When aqueous [NiF3(OH)(H2O)2]²⁻ (distorted octahedral, triplet) is calculated with ωB97M-V/SMD//B3LYP-D4 with no outer waters (remark: a species may have a lower form), the minimum nickel–fluorine Wiberg bond index is 0.17, the highest Wiberg bond index (WBI) between Ni and F is 0.22, the Wiberg bond order of the Ni–hydroxide bond is 0.23, the WBI_min(Ni–OH2) is 0.08 and the largest Ni–water Wiberg bond order is 0.09.